{"compound": "monoclinic hafnium dioxide", "space_group": "#14", "system": "titanium replacing hafnium (TiHf), charge -1, spin 1/2, about C1 symmetry, nucleus: Hf with 7 O at 2.04 to 2.29 Å, 3.22 Å from the atom with the most spin", "method": "HSE06", "remark": "hardly checked against measurements for such a metal; the isotropic part lacks core polarization", "isotropic ¹⁷⁷Hf hyperfine coupling a [MHz]": 4.07, "axial ¹⁷⁷Hf hyperfine coupling b (A∥ = a + 2b) [MHz]": 0.18}